DFT results

Within r²SCAN, In5MgS8 (F-43m) is found to have a resistivity at 300 K of a square wire 8 nm wide in r2SCAN, with any correction for spin-orbit coupling of 132.1 μΩ cm, a Drude lifetime of the electrons at 300 K of 6.41 fs, a phonon-limited resistivity at 77 K by Ziman's formula in r2SCAN, with any correction for spin-orbit coupling of 15.06 μΩ cm, a plasma energy in r2SCAN of 2.80 eV, a rise of the phonon-limited resistivity with temperature at 300 K in r2SCAN, with any correction for spin-orbit coupling of 0.368 % per K and a ratio of the highest to the lowest resistivity by direction in r2SCAN, with any correction for spin-orbit coupling of 1.00.
Within Boltzmann equation in r²SCAN+U, MgCu5O8 (I-4m2) (remark: without scattering by spins) is found to have a ratio of the best direction's lattice thermal conductivity to the worst's at 300 K by the Boltzmann equation in r2SCAN+U of 1.19, a lattice thermal conductivity in its worst direction at 300 K by the Boltzmann equation in r2SCAN+U of 12.15 W/(m K) and a mean lattice thermal conductivity in r2SCAN+U at 300 K of 13.7 W/(m K).
CaAuO2 (C2/m) was studied in r²SCAN, where its net magnetic moment equals 0.0 μB/atom.
half-Heusler BiPdGd was studied in r²SCAN, where its formation energy equals -1.0 eV/atom.
Y13Gd3O24 (P1) was studied in HSE, where its theoretical least direct gap equals 5.54 eV and its theoretical band gap with spin-orbit coupling equals 5.50 eV.
ErLiS2 (R-3m) was studied in HSE (remark: 4f levels left out), where its theoretical band gap equals 2.9 eV.
CuHgInTe3 (Cc) was studied in an independent-particle absorption spectrum (r²SCAN, shifted to HSE06's gap), where its theoretical height of the onset of absorption above the band gap equals 0.09 eV, its birefringence at 589 nm equals 0.168 and its refractive index at 589 nm equals 3.77.
Na2AuAs (Cmcm) (carriers: holes) was studied in HSE06 with spin-orbit coupling where it matters, at 300 K, where its density-of-states mass of the holes in HSE06 equals 1.48 mₑ.
Ti2GaC MAX phase (P63/mmc) was studied in r²SCAN, where its density equals 5.41 g/cm³, its energy above competing phases equals -18 meV/atom, its cohesive energy equals 5.81 eV/atom and its states at Fermi level equals 0.31 per eV per atom.
Within r²SCAN, CuInAl4S8 (F-43m) is found to have a volume of 18 Å³/atom.
Within HSE, Zn2BaO3 (Cmc21) (temperature: 300) is found to have a lattice thermal conductivity in its best direction at 300 K by the Boltzmann equation in HSE06 of 3.93 W/(m K), a mean lattice thermal conductivity with one isotope of each element at 300 K by the Boltzmann equation in HSE06 of 3.43 W/(m K), a share of the heat-carrying phonons' scattering that is by four-phonon collisions at 300 K by the Boltzmann equation in HSE06 of 8.0 %, a free path beyond which half of the heat is carried at 300 K by the Boltzmann equation in HSE06 of 43.3 nm, a lattice thermal conductivity along a at 300 K by the Boltzmann equation in HSE06 of 2.77 W/(m K) and a lattice thermal conductivity along b at 300 K by the Boltzmann equation in HSE06 of 3.49 W/(m K).
Cu2Ni7 (P-31m) was studied in r²SCAN, where its shear modulus equals 91 GPa and its Young's modulus equals 237 GPa.